Simulation summary

DFT (PBEsol) gives Co (P6₃/mmc) (relaxed (0001)[11̄00] shear, constant hydrostatic P = 4 GPa, stress and strain measured from the pressurized state) a volumetric strain at a shear strain of 14% of 0.9 %.
r2SCAN meta-GGA predicts that SiO₂ (P4₁2₁2) (low cristobalite, [110] uniaxial tensile loading, transverse and shear stresses relaxed) (remark: the structure may change to another form before the highest stress; past the peak, where the crystal may have given way; past the first instability in r2SCAN) has a volume strain ε_V in tension at ε = 55% of 14.7 %.
r2SCAN meta-GGA predicts that Al₃Sc (Pm3̄m) (L1₂ structure, uniaxial-stress compression along [110]) has a relative volume change at 0.8% compressive strain of -0.6 %, a relative volume change at 2% compressive strain of -1.4 %, a relative volume change at 4% compressive strain of -2.7 %, a relative volume change at 6% compressive strain of -4.2 %, a relative volume change at 8% compressive strain of -5.7 % and a relative volume change at 10% compressive strain of -7.1 %.